First-principles data

Crystal  Space group  Functional  Energy of mixing from GaN and GaAs in the P63mc structure [meV/atom]
Ga₂AsN  Cm  MACE-MPA-0+D3(BJ) (machine-learned potential)  242.2
Ga₃AsN₂  Cmc2₁  MACE-MPA-0+D3(BJ) (machine-learned potential)  237.0